Computed values

At the RPBE//r²SCAN+rVV10 level, the etch step (*Si)Ge(OH)3 + HF(g) + H2O(g) → *SiH + GeF(OH)3(g) + H2O(g) (HF breaking the last Ge-Si back bond, with H2O as the proton's relay) on Si(111) with every top Si atom bearing a single H (1.15 nm² slab cell) (remark: not checked against measurements) shows an E_ads of both molecules together before reaction (negative if bound) of -0.64 eV, an energy of reaction between the separated reactants and the separated products of -0.36 eV, a ΔE from separated reactants to adsorbed products, prior to desorption of -0.41 eV and a total desorption energy of both gaseous products of 0.05 eV.

At the HSE06-D3(BJ)//r²SCAN+rVV10 level, the etch step (*O)3Si(CH3) + HF(g) + HF(g) → (*O)2SiF(CH3) + *OH + HF(g) (HF breaking the Si-O back bond, with a second HF as the proton's relay) on amorphous SiO2 surface bearing 4.1 Si-CH3 groups per square nanometer (Si center with bond distances of 1.61, 1.64 and 1.66 Å to O and 1.84 Å to C before reaction, 1.66 Å bond cleaved, 1.45 nm² simulation cell) (remark: not checked against measurements; one patch of a glass that a learned potential made; one site of one small amorphous model) shows an energy of co-adsorption of both molecules prior to reaction (exothermic negative) of -0.87 eV and an overall reaction energy at the best site identified (reactants and products both separated) of -1.81 eV.

At the r²SCAN+rVV10 level, the etch step (*N)2(*NH)Si(OH) + HF(g) + HF(g) → (*N)2SiF(OH)···*NH2 + HF(g) (HF adding across the Si-N back bond (to *NH), with a second HF as the proton's relay) on β-Si3N4(0001) with surface group densities of 6.0 nm⁻² for OH and 6.0 nm⁻² for NH (A_cell = 1.50 nm²) (remark: not checked against measurements; the surface is metastable, as it has a lower form) shows an energy of co-adsorption of both molecules prior to reaction (exothermic negative) of -1.28 eV, a net energy change from isolated reactants to isolated products of 0.35 eV, an overall reaction energy at the best site identified (reactants and products both separated) of 0.27 eV, a reaction energy before product desorption (relative to isolated reactants) of -0.36 eV and a desorption energy of the gas-phase product of 0.71 eV.

At the HSE06-D3(BJ)//r²SCAN+rVV10 level, the etch step (*Ge)3GeF + HF(g) + H2O(g) → (*Ge)2GeF2 + *GeH + H2O(g) (HF breaking the Ge-Ge back bond, with H2O as the proton's relay) on H-covered Ge(111) with one adatom bound to each topmost Ge (A_cell = 1.25 nm²) (remark: not checked against measurements) shows an energy of co-adsorption of both molecules prior to reaction (exothermic negative) of -0.91 eV, a net energy change from isolated reactants to isolated products of 0.45 eV, a reaction energy before product desorption (relative to isolated reactants) of 0.17 eV and a desorption energy of the gas-phase product of 0.29 eV.